Simulation summary

According to r2SCAN with semicore states, a Zn atom (bonded to 4 O at 1.93 to 2.00 Å) in amorphous ternary oxide containing gallium and zinc in a mole ratio of 1 to 5 (pristine structure from quench run 3) (remark: such values missed their lab check; a learned potential made the glass) has a C_Q (e²qQ/h) of ⁶⁷Zn of 26.2 MHz.